Calculated properties

NiSi grown by thermal ALD on Ni/Si-terminated NiSi(111) with sequential pulses of Ni(Me-AMD)2 and then SiH3CH3 (doses: 10 Pa for 2 s then 100 Pa for 10 s, with 5 s purges, Me-amd: N,N'-dimethylacetamidinate) was studied in a mean-field microkinetic model on r2SCAN+rVV10//rev-vdW-DF2 (worse than guessing on published processes) (remark: this model missed its lab check; growth from the precursor alone may be false; the precursor already loosens a ligand as it lands; the model has no sink for the precursor's carbon, so any that stays limits growth; unlimited, CVD-like growth from an endless supply of gas, off the film's composition, with solid C favoured; not yet steady), where its net Ni growth per cycle at 300 °C equals 210 atoms/nm² and its net Si growth per cycle at 300 °C equals 1.2 atoms/nm².
Within a mean-field microkinetic model on r2SCAN+rVV10//rev-vdW-DF2 (worse than guessing on published processes), thermal ALD of Ni on Ni(111) using NiCp(NO) followed by H2O (doses: 10 Pa for 2 s then 100 Pa for 10 s, with 5 s purges) (remark: this model missed its lab check; the model has no sink for the precursor's carbon, so any that stays limits growth; no growth of Ni, with solid C favoured; that may be false, as this functional puts deposition too far uphill) is found to have a net Ni growth per cycle at 200 °C of 0.0061 atoms/nm².